Computed values

Compound  Space group  Method  Largest spin moment within a sphere [μB]
NiAu2GaO6  C2/c  r²SCAN+U  1.00